| Formula | Space group | System | Functional | Remark | Result | observed |
|---|---|---|---|---|---|---|
| Cs4RbCuO2Se | P4/mmm | - | DSH | - | calculated widest gap near the Fermi level 3.961 eV; calculated gap between filled and empty levels 3.961 eV | - |
| BaGa2Ge2 | I4/mmm | - | PBEsol | - | lowest optical phonon at the zone centre (negative if imaginary) 73.24 cm⁻¹ | - |
| zinc-blende LiBr | - | - | DD-r2SCANH | - | calculated widest gap near the Fermi level 8.058 eV; calculated gap between filled and empty levels 8.058 eV | LiBr (rock salt, Fm-3m): band gap = 7.6 eV (mostly low-temperature values) |
| Sc4PtNi3 | R-3m | (11-20) surface plane, 6.7 Å thin film | r2SCAN | - | work function 3.7 eV | - |
| Ta3TiVC5 | R3m | neutral vacancy on the tantalum sublattice (v_{Ta}) (site 2 of 3), relative to the pure elements, supercell of 40 atoms | mBEEF | doubtful: it includes the strain energy of another functional's geometry | formation energy 5.4 eV | - |
| AuCuSn2 | P1 | neutral Sn-on-Cu antisite (site 1 of 3), 24-atom cell | r2SCAN+D3(BJ) | - | density of states within about 0.4 eV of the Fermi level 0.367 states/eV per atom | - |
| SnPbGe4Si10 | Amm2 | - | SevenNet-0 (machine-learned potential) | - | volume 23 Å³/atom | - |
| Ti6PtTe2 | P-62m | neutral vacancy on the titanium sublattice (VTi) (11-fold site), simulation box of 27 atoms | HSE06 | - | density of states within about 0.4 eV of the Fermi level 0.546 states/eV per atom | - |
| KGeCl3 | P-1 | - | LDA | - | calculated widest gap near the Fermi level 3.474 eV; calculated gap between filled and empty levels 3.474 eV | - |
| Sc3Te4 | Pbam | sulfur substituting for tellurium (STe) (4-fold site), 1 of 16 replaced | HSE06 | - | density of states within about 0.4 eV of the Fermi level 0.273 states/eV per atom | - |
| Y2CuZnAs2O2 | P-4m2 | silver substituting for zinc (AgZn), 1 of 4 replaced | r2SCAN | - | lattice constant a 3.864 Å; lattice constant c 9.080 Å; mean distance from the doped site to its 8 nearest neighbours 2.672 Å; change in volume per atom 0.893 % | - |
| Mg3Sc4Ru | P4/mmm | (110) surface plane, 11.4 Å thin film | BEEF-vdW | doubtful: it includes the strain energy of another functional's geometry | surface energy 1.3 J/m2 | - |